Computed values

compound & symmetry & case & method & remark & substitution energy [eV] \\
\hline
GaCoGe & P4/nmm & Cu on the Co site, 1 of 8 replaced & DFT (PBEsol) & - & 0.9 \\
WMoS$_2$Te$_2$ & P-6m2 & Bi on the Mo site, 1 of 4 replaced & DFT (r2SCAN) & doubtful: it includes the strain energy of another functional's geometry & 4.1 \\
Sn$_5$Ge$_3$O$_8$ & Pmm2 & Pb on the Sn site (site 4 of 5), 1 of 10 replaced & DFT (PBEsol) & doubtful: it includes the strain energy of another functional's geometry & 0.4 \\
trirutile nickel tantalate & - & Mo on the Ni site, 1 of 4 replaced & optPBE-vdW & doubtful: it includes the strain energy of another functional's geometry & -0.8 \\
PdGeSe$_3$ & C2/m & Sb on the Se site (site 1 of 3), 1 of 18 replaced & PET-OMat-S (machine-learned potential) & doubtful: it includes the strain energy of another functional's geometry & 1.2 \\
α-tin monosulfide & - & Ir on the Sn site, 1 of 16 replaced & hybrid DFT (HSE06) & - & 2.0 \\
Zr$_5$Te$_6$ & P-3m1 & Na on the Zr site (site 1 of 4), 1 of 15 replaced & DFT (r2SCAN) & - & 1.0 \\
Pd$_6$NbCa & P4/mmm & Mg on the Ca site, 1 of 4 replaced & hybrid DFT (HSE06) & - & 0.0 \\
Ga$_2$SnO$_4$ & Ama2 & Cl on the O site (site 1 of 3), 1 of 24 replaced & DFT (r2SCAN) & - & 3.7 \\
Zr$_3$HfO & R-3m & F on the O site, 1 of 7 replaced & SevenNet-0 (machine-learned potential) & - & 1.8 \\
Cd$_3$MgSe$_3$Te & P3m1 & Cl on the Se site (site 3 of 3), 1 of 12 replaced & GAM & - & 0.0 \\
1T-platinum ditelluride & - & Ag on the Pt site, 1 of 9 replaced & DFT (r2SCAN) & - & 1.5 \\
InPt$_6$Cr & P4/mmm & Nb on the Cr site, 1 of 4 replaced & DFT (PBEsol) & - & -2.4 \\
Zr5In2Sn & I4/mcm & Ge substituting for In, 1 in 8 & DFT (r2SCAN) & - & -1.5 \\
Bi$_2$SrO$_4$ & C2/m & Ca on the Sr site, 1 of 4 replaced & rVV10 & doubtful: the cell isn't fully relaxed & 0.1 \\
Ca2RhPdSn4 & Amm2 & Ag substituting for Rh, 1 in 4 & hybrid DFT (HSE06) & - & 1.6 \\